Simulation summary

monoclinic ZrO2 (P21/c), interstitial O, charge +1, spin 1/2, about C1 symmetry, nucleus: Zr with 8 O at 2.10 to 2.30 Å, 2.19 Å from the atom with the most spin; PBEsol on HSE06 geometries (remark: this charge is never the stable one; the sign means little, as η is near 1); ⁹¹Zr nuclear quadrupole coupling constant (NQCC): 33.5 MHz